Relaxed structures from a DFT study of Pd at the (10-11)[1-210] symmetric tilt grain boundary in hcp Ru

They can include metastable forms and reference structures, such as a clean host or a free molecule. Learned potentials proposed many of the starting structures, and made any amorphous part.

A slab (PdRu140), relaxed in r2SCAN with the first 20 atoms held:
141
Lattice="6.7603 -4.8633 0 6.7603 4.8633 0 0 0 39.89" pbc="T T F"
Ru 7.432 -4.081 17.035
Ru 3.376 0.782 17.035
Ru 6.08 0.782 17.035
Ru 8.784 0.782 17.035
Ru 11.488 0.782 17.035
Ru 6.08 -2.662 18.92
Ru 8.784 -2.662 18.92
Ru 2.024 -0.418 18.92
Ru 4.728 -0.418 18.92
Ru 7.432 -0.418 18.92
Ru 10.136 -0.418 18.92
Ru 12.84 -0.418 18.92
Ru 4.728 2.201 18.92
Ru 7.432 2.201 18.92
Ru 10.136 2.201 18.92
Ru 7.432 -4.086 20.806
Ru 3.376 0.777 20.806
Ru 6.08 0.777 20.806
Ru 8.784 0.777 20.806
Ru 11.488 0.777 20.806
Pd 6.079 -2.25 4.819
Ru 2.025 -0.714 6.51
Ru 4.681 -0.72 6.464
Ru 7.48 -0.72 6.464
Ru 10.135 -0.714 6.509
Ru 6.08 4.151 6.492
Ru 4.712 -3.364 6.774
Ru 7.446 -3.364 6.774
Ru 3.371 1.485 6.788
Ru 6.079 1.478 6.784
Ru 8.788 1.484 6.787
Ru 3.373 -1.838 8.444
Ru 6.079 -1.833 8.433
Ru 8.785 -1.838 8.444
Ru 4.733 3.026 8.437
Ru 7.426 3.027 8.437
Ru 2.027 0.392 8.779
Ru 4.724 0.399 8.769
Ru 7.432 0.399 8.769
Ru 10.129 0.392 8.778
Ru 12.838 0.397 8.761
Ru 4.731 -2.985 10.511
Ru 7.428 -2.985 10.511
Ru 3.378 1.877 10.513
Ru 6.079 1.886 10.518
Ru 8.78 1.877 10.514
Ru 3.379 -0.743 10.86
Ru 6.08 -0.737 10.852
Ru 8.78 -0.744 10.86
Ru 11.49 -0.738 10.851
Ru 7.43 4.125 10.851
Ru 6.08 -4.104 12.553
Ru 2.024 0.754 12.551
Ru 4.73 0.757 12.554
Ru 7.43 0.756 12.554
Ru 10.136 0.754 12.552
Ru 4.727 -1.863 12.902
Ru 7.433 -1.863 12.902
Ru 10.136 -1.864 12.905
Ru 6.08 3.001 12.906
Ru 8.783 2.999 12.905
Ru 0.672 -0.379 14.626
Ru 3.376 -0.379 14.625
Ru 6.08 -0.379 14.626
Ru 8.784 -0.379 14.626
Ru 11.488 -0.379 14.626
Ru 6.08 -2.997 14.944
Ru 8.783 -2.996 14.941
Ru 4.728 1.867 14.942
Ru 7.432 1.867 14.942
Ru 10.137 1.868 14.941
Ru 4.727 -1.508 16.642
Ru 7.432 -1.507 16.642
Ru 10.136 -1.507 16.641
Ru 6.079 3.356 16.642
Ru 8.783 3.356 16.642
Ru 4.728 -1.509 21.198
Ru 7.432 -1.509 21.198
Ru 10.136 -1.509 21.198
Ru 6.079 3.355 21.198
Ru 8.784 3.355 21.198
Ru 6.08 -2.999 22.897
Ru 8.785 -2.999 22.896
Ru 4.728 1.865 22.896
Ru 7.432 1.865 22.896
Ru 10.136 1.865 22.896
Ru 0.672 -0.382 23.218
Ru 3.376 -0.382 23.218
Ru 6.08 -0.382 23.218
Ru 8.784 -0.382 23.218
Ru 11.488 -0.382 23.218
Ru 4.728 -1.869 24.938
Ru 7.432 -1.869 24.938
Ru 10.136 -1.869 24.938
Ru 6.08 2.994 24.938
Ru 8.784 2.994 24.938
Ru 6.08 -4.112 25.282
Ru 2.023 0.751 25.282
Ru 4.727 0.751 25.282
Ru 7.432 0.751 25.282
Ru 10.136 0.751 25.282
Ru 3.376 -0.741 26.991
Ru 6.08 -0.741 26.991
Ru 8.784 -0.741 26.991
Ru 11.488 -0.741 26.991
Ru 7.432 4.123 26.991
Ru 4.728 -2.986 27.335
Ru 7.432 -2.986 27.335
Ru 3.376 1.877 27.335
Ru 6.08 1.877 27.335
Ru 8.784 1.877 27.335
Ru 2.024 0.383 29.038
Ru 4.728 0.383 29.038
Ru 7.432 0.383 29.038
Ru 10.136 0.383 29.038
Ru 12.84 0.383 29.038
Ru 3.375 -1.86 29.379
Ru 6.079 -1.86 29.379
Ru 8.783 -1.86 29.379
Ru 4.727 3.003 29.379
Ru 7.431 3.003 29.379
Ru 4.726 -3.342 31.128
Ru 7.43 -3.342 31.128
Ru 3.374 1.521 31.128
Ru 6.078 1.521 31.128
Ru 8.782 1.521 31.128
Ru 2.023 -0.716 31.452
Ru 4.727 -0.716 31.452
Ru 7.431 -0.716 31.452
Ru 10.135 -0.716 31.452
Ru 6.079 4.148 31.452
Ru 3.375 -2.251 33.109
Ru 6.079 -2.251 33.109
Ru 8.784 -2.251 33.109
Ru 4.727 2.612 33.109
Ru 7.431 2.612 33.109
Ru 0.672 0.406 33.389
Ru 3.376 0.406 33.389
Ru 6.08 0.406 33.389
Ru 8.784 0.406 33.389
Ru 11.488 0.406 33.389
